Computed values

We ran r2SCAN on trigonal Nb₄Sr₅O₁₅ [P3̄c1] and found that its pressure derivative of the band gap is 12.1 meV/GPa, its calculated V(dE_g/dV) is -1.57 eV, its calculated volume deformation potential of the minimum direct band gap is -1.54 eV and its bulk modulus B is 130 GPa. When monoclinic SnK₂Cl₄F₂ [C2/m] is calculated with r2SCAN+rVV10 shifted to the HSE06 gap, the n∞ is 1.64, the optical dielectric constant is 2.68, the n(589 nm) is 1.66, the long-wavelength Δn is 0.084, the birefringence at 589 nm is 0.092 and the Abbe's number is 46. We ran r2SCAN on orthorhombic niobium(V) oxynitride (NbON) [Fdd2] and found that its zz component of the Nb electric-field-gradient tensor in its principal axis system is -7.20 ×10²¹ V/m², its EFG asymmetry (Nb) is 0.46, its Nb quadrupolar coupling magnitude is 55.7 MHz, its position of the highest-frequency peak in the niobium NQR spectrum is 9.12 MHz, its zz component of the O electric-field-gradient tensor in its principal axis system is -3.34 ×10²¹ V/m² and its EFG asymmetry (O) is 0.67. When cubic Mn₄MoZr [F4̄3m] is calculated with r2SCAN, the real part of the dielectric function at 633 nm is 2.7 and the optical dielectric constant (imaginary part, 633 nm) is 26.